(101) face of alpha-cristobalite SiO₂ carrying 4.9 hydroxyls per square nanometre as single silanols, O atom (in C3H7AlO; bonded to C and Al; accepting an H bond from O) of the adsorbed product of the step O-AlMe(OiPr)* + H → O-Al(OiPr)* + CH4 (earlier: AlMe2(OiPr) monomer binds at O-H and loses Me as CH4), adsorbed at a surface density of 0.61 × 10¹⁴ per cm² by r2SCAN on r2SCAN+rVV10 geometries (remark: the product may have lower forms) => ground-state Bader charge of O -1.37 e, Bader charge on core-ionised O, counting the hole's positive charge -0.80 e, adsorbate Bader electron gain in the core-hole state (overstates charge transfer) 0.15
hydroxylated wurtzite ZnO(0001), with 5.6 bridging OH per nm², surface O atom (bonded to Zn, and to Hf of the adsorbate; accepting an H bond from O; 0.5 Å above the adsorbate-free surface's top heavy atom) beside the adsorbed product of the step O-H* + Hf(NMe2)4 → O-Hf(NMe2)3* + HNMe2, coverage 0.92 per nm² by r2SCAN on r2SCAN+rVV10 geometries (remark: the slab has an unscreened polarization field; the product may have lower forms) => ground-state Bader charge of O -1.22 e, Bader charge on core-ionised O, counting the hole's positive charge -0.74 e
TiN(001)/a-HfO₂/TiN(001) stack, O atom (bonded to 1 Ti at 2.23 Å and 4 Hf at 2.27 to 2.52 Å; 2.2 Å into the amorphous HfO2 from the electrode's outer plane) in a stack by DFT-r2SCAN (remark: one small model of the interface; the stack has a lower, rebuilt form) => ground-state Bader charge of O -1.43 e, occupancy gain of the atom carrying the core hole (states within about ±1 eV of EF) 0.00
bare Rh(111), O atom (bonded to C) of intact adsorbed COS, coverage 1.01 per nm² by r2SCAN on r2SCAN+rVV10 geometries (remark: at best metastable, as a reacted form is lower) => ground-state Bader charge of O -1.08 e, Bader charge on core-ionised O, counting the hole's positive charge -0.71 e, adsorbate Bader electron gain in the core-hole state (overstates charge transfer) 0.81
β-Ga₂O₃ (C2/m), S–H complex (S_O–Hᵢ), q = +1, 3-fold coordinated O site, host O–Ga bond lengths 1.84–1.94 Å by DFT-r2SCAN => O Bader charge (one atom, 1.8 Å from the defect center) -1.30 e, Ga Bader charge (one atom, 2.3 Å from the defect center) 1.77 e, q_Bader(Ga) averaged over 2 atoms 2.5 Å from the defect center 1.90 e, O Bader charge (one atom, 2.6 Å from the defect center) -1.30 e, q_Bader(O) averaged over 2 atoms 2.7 Å from the defect center -1.31 e, Ga Bader charge (one atom, 2.8 Å from the defect center) 1.99 e
clean α-Al₂O₃(0001), O atom (bonded to C; one of 3 alike) of intact adsorbed W(CO)6, adsorbed at a surface density of 0.73 × 10¹⁴ per cm² by r2SCAN on r2SCAN+rVV10 geometries => ground-state Bader charge of O -1.11 e
hydroxylated m-HfO₂(-111) with terminal and bridging OH coverages of 2.3 and 2.3 nm⁻², surface O atom (bonded to H, O and Hf; donating an H bond to F; 0.1 Å below the adsorbate-free surface's top heavy atom) beside reacted F2 (split into 2 × F (on Hf)), adsorbed at a surface density of 0.76 × 10¹⁴ per cm² by r2SCAN on r2SCAN+rVV10 geometries (remark: other products may be lower; less sure, as electrons probably drifted into a level that the hole pulls down) => Bader charge on core-ionised O, counting the hole's positive charge -0.47 e
hydroxylated monoclinic ZrO₂(-111) slab carrying 2.3 terminal OH groups, 2.3 bridging OH groups and 2.3 H₂O molecules per square nanometer of surface, surface O atom (bonded to H and Zr; accepting 2 H bonds from O; 0.3 Å below the surface's top heavy atom; one of 3 alike) by r2SCAN on r2SCAN+rVV10 geometries => ground-state Bader charge of O -1.30 e, Bader charge on core-ionised O, counting the hole's positive charge -0.79 e
InGaZnO₄ (P2/m), F–F complex (Fᵢ–Fᵢ), row-ordered Ga/Zn, charge state 0, at the O site coordinated by 2 Ga (1.89–1.90 Å) and 2 Zn (1.99–2.34 Å) by DFT-r2SCAN => O Bader charge (one atom, 1.6 Å from the defect center) -0.69 e, net Bader charge of one gallium atom located 2.1 Å from the center of the defect, for the lower-valued of 2 kinds of site there 1.95 e, net Bader charge of one gallium atom located 2.1 Å from the center of the defect, for the higher-valued of 2 kinds of site there 2.02 e, Zn Bader charge (one atom, 2.3 Å from the defect center) 1.35 e, O Bader charge (one atom, 2.6 Å from the defect center) -1.30 e, Zn Bader charge (one atom, 2.6 Å from the defect center) 1.34 e
α-quartz GeO₂ (P3₁21), Mg substituting for Ge (MgGe), defect charge of -2 by DFT-r2SCAN => O Bader charge (one atom, 4.1 Å from the defect center) -1.26 e
bare (10-10) face of AlN, O atom (bonded to H and O; donating an H bond to N) of intact adsorbed H2O2, adsorbed at a surface density of 1.08 × 10¹⁴ per cm² by r2SCAN on r2SCAN+rVV10 geometries (remark: at best metastable, as a reacted form is lower) => ground-state Bader charge of O -0.58 e
InN (P6₃mc), O substituting for N at an IDB*-type inversion domain boundary on (10-10), defect charge of +1 by DFT-r2SCAN => Bader charge of O at the site nearest the fault plane -1.32 e, shortest interatomic distance from O at the site adjacent to the fault plane (closest site) 2.203 Å, Bader charge of O far from the fault -1.31 e, dNN(O) far from the fault 2.231 Å
rutile SnO₂ (P4₂/mnm), Al–vacancy complex (AlSn–VO), defect charge of +1 by DFT-r2SCAN => q_Bader(O) averaged over 4 atoms 2.1 Å from the defect center -1.38 e, O Bader charge (one atom, 3.0 Å from the defect center) -1.41 e, mean net Bader charge of 2 tin atoms located 3.2 Å from the center of the defect (algebraically lower of 2 site types there) 2.48 e, average Bader charge of 2 Sn atoms 3.2 Å from the defect center (higher-valued of 2 types at that distance) 2.55 e, O Bader charge (one atom, 3.4 Å from the defect center) -1.26 e, q_Bader(O) averaged over 2 atoms 3.5 Å from the defect center -1.27 e
MIM structure with a monoclinic ZrO₂(010) dielectric, TiN(001) electrodes and 5.5 × 10¹⁴ cm⁻² of excess O, O atom (bonded to 3 Ti at 1.88 to 2.05 Å; bonded to the added Ti; 1.8 Å into the monoclinic ZrO2(010) from the electrode's outer plane) at Ti on Zr's site (3.0 Å into the monoclinic ZrO2(010) from the electrode's outer plane) in a stack by DFT-r2SCAN (remark: one small model of the interface) => ground-state Bader charge of O -1.14 e, occupancy gain of the atom carrying the core hole (states within about ±1 eV of EF) 0.00
HfZrO4 (Pc), F on O's site next to a vacancy of Zr, polar orthorhombic phase, Hf and Zr in alternate (001) planes, charge -3, on the O site with 2 Zr at 2.04 to 2.16 Å and 1 Hf at 2.13 Å by DFT-r2SCAN => q_Bader(O) averaged over 3 atoms 3.1 Å from the defect center -1.31 e, O Bader charge (one atom, 3.3 Å from the defect center) -1.34 e, q_Bader(O) averaged over 2 atoms 3.4 Å from the defect center -1.31 e, O Bader charge (one atom, 3.5 Å from the defect center) -1.35 e, Zr Bader charge (one atom, 3.5 Å from the defect center) 2.62 e, O Bader charge (one atom, 3.7 Å from the defect center) -1.36 e
bare hexagonal La2O3(0001), surface O atom (bonded to 6 La; 2.0 Å below the adsorbate-free surface's top heavy atom) beside the adsorbed product of the step MoO2Cl2 → MoO2Cl* + Cl*, coverage 0.83 per nm² by r2SCAN on r2SCAN+rVV10 geometries (remark: the product may have lower forms) => ground-state Bader charge of O -1.43 e